DFT results

1. orthorhombic AgAlO2, (110) surface, outermost layer Ag, subsurface Ag and O, from the bulk band edges: r²SCAN electron affinity 4.3 eV
2. Ca2Cu3Si in Cm, (001) surface, ending in Ca over Cu and Cu: r²SCAN work function 2.8 eV
3. triclinic BaZnP2O7 in P-1, O interstitial, under the most favorable growth conditions for the defect: r²SCAN with HSE06 band edges (remark: further charges may be stable) formation energy with Fermi level at valence band top (charge +1) 2.10 eV, formation energy with Fermi level at valence band top (charge 0) 3.35 eV, formation energy with Fermi level at valence band top (charge -1) 6.34 eV, formation energy with Fermi level at valence band top (charge -2) 9.11 eV
4. tetragonal RuRh4Al5 in P4/mmm, (100) surface, outermost layer 4 Al (out of 5 Al), subsurface RuRh4: r²SCAN work function 3.5 eV
5. tetragonal ZnTiN2 in I-42d, (110) surface, outermost layer ZnTiN2, subsurface ZnTiN2: r²SCAN surface energy 1.8 J/m2
6. β-Ga2O3 in C2/m, pair made of O-site C and O-site F: r²SCAN (remark: the host may rearrange around C_O–F_O(+3)) metastable transition level above valence band (+4/+3) 0.84 eV, metastable transition level above valence band (+3/+2) 1.49 eV
7. orthorhombic ErNiGa in Pnma, (100) surface, outermost layer Er, subsurface Ga: r²SCAN work function 2.8 eV
8. monoclinic Ag2CdSiTeS3 in Cm, (110) surface, outermost layer half a plane of Te, subsurface Ag, from the bulk band edges: HSE06 electron affinity 4.7 eV
9. monoclinic CaLaGa3S7 in P21, S-site N, Wyckoff position 2a (0.3, 0.62, 0.73): HSE06 (remark: further charges may be stable) transition level above valence band (+1/0) 0.33 eV, transition level below conduction band (+1/0) 3.00 eV, transition level above valence band (0/-1) 0.44 eV, transition level below conduction band (0/-1) 2.89 eV
10. tetragonal Ba4In2Te2Se5 in P4/mbm, Ba-site La, Wyckoff position 4g (0.15, 0.66, 0): r²SCAN+rVV10 with HSE06 band edges unpaired electrons (charge +1) 0.00, unpaired electrons (charge 0) 1, unpaired electrons (charge -1) 0.00
11. zinc-blende SiGe, pair made of Ge-site Sn and an interstitial F atom, long-range-ordered alloy: HSE06 (remark: Sn_Ge(0) can rearrange into a lower defect; F_i(+1) can rearrange into a lower defect; F_i can rearrange into a lower defect) binding energy (positive if they attract) (Fermi level at the valence band's top) 0.06 eV
12. brownmillerite Sr2MnGaO5, (110) surface, outermost layer half a plane of Mn, subsurface SrO, from the bulk band edges: r²SCAN+U electron affinity 3.0 eV